r²SCAN gives an In atom (bonded to 6 O; to 5 O without the defect; 2.61 Å from the defect) at an O vacancy holding two H (charge 0; as two H on metals; the missing O was bonded to 4 In; nearest metals In at 1.7 Å, In at 2.4 Å, In at 2.4 Å, In at 2.8 Å and Zn at 3.7 Å) in amorphous indium zinc oxide with an atomic In:Zn ratio of 2:1 (remark: such values missed their lab check, which had only other elements; a learned potential made the glass; includes a lasting rearrangement of the glass) a quadrupole coupling C_Q of ¹¹⁵In of 361 MHz and a field-gradient asymmetry η of 0.58.
HSE06-D3(BJ)//r2SCAN+rVV10 predicts that the reaction SiH3* → SiH2* + H* (further dissociation; following SiH3(NiPr2) → SiH3* + NiPr2*; the grafted Si is bonded to one O of the surface) on m-HfO2(-111) surface, adsorbate-free (simulation cell of area 1.31 nm²) (remark: not checked against measurements) has an activation barrier of 0.74 eV and a reverse barrier of 0.10 eV.
HSE06 at r2SCAN's lattice gives P at the Te position paired with Cl at the Te position in zincblende cadmium(II) telluride (charge 0, Cs symmetry, local vibrational mode: the 3rd highest of 4, mainly a stretch of Cd-P) a harmonic wavenumber (64-site cell, one k-point) of 286 cm-1.
PBEsol predicts that polar orthorhombic (Pca21) HfO2 with Y on 12.5% of the cation sites and Mo on 6.25% of the cation sites (stress-free, one quasi-random Hf26Y4Mo2O64 cell, uniform polarization reversal with the polar and spacer layers swapping roles) (remark: not checked against measurements) has an energy of the reversed state relative to the start, with the dopants left in place of 7.5 meV per formula unit and a spontaneous polarization (half the charge switched along c) of 48.2 μC/cm².
PBEsol predicts that the band of the Si-O stretch of OH bonded to Hf and Si (one mode per cell) at the reacting site before the step O-HfCl(OH)2* + H2O → O-Hf(OH)3* + HCl (earlier: HfCl4 binds at O-H and loses Cl as HCl, then H2O replaces the grafted group's Cl with OH, releasing HCl (twice)) on α-cristobalite SiO2(101) with 4.9 single silanols per nm² (1.6 nm² cell) (remark: not checked against measurements) has an infrared intensity (per cell, field normal to the surface) of 40 km/mol.
RPBE on r2SCAN geometries predicts that one impact of a neutral 50 eV Ar atom on bare Ru(0001) (incident along the normal, aimed at a point 0.1 Å from the highest Ru atom, on a line that passes 0.10 Å from Ru at the top and 1.48 Å from Ru 2.0 Å below the top, slab at 0 K, at the moment of the greatest force on the projectile) (remark: not checked against measurements; one trajectory, not a mean) has a potential energy (relative to the slab at rest and the projectile far away) of 37.68 eV.
r²SCAN gives a Cr interstitial in dimolybdenum nitride (I41/amd) a Bader charge of Cr of 0.36 e, a magnetic moment of Cr of 0 μB, a relaxation volume of 15.4 Å³, a shortest Cr-N distance of 2.06 Å and a shortest Cr-Mo distance of 2.17 Å.
BEEF-vdW on rev-vdW-DF2 geometries gives an ordered monolayer of the carboxylic acid C12H24O3 (R-COOH → RCOO* + ½ H2, R = 11-hydroxyundecyl) on adsorbate-free Ni(111) surface (1-molecule cell, 4.81 molecules/nm²) (remark: not checked against measurements; uncertain by about 0.2 μB) a change in the ferromagnetic slab's spin moment on coating of 0.2 μB per molecule.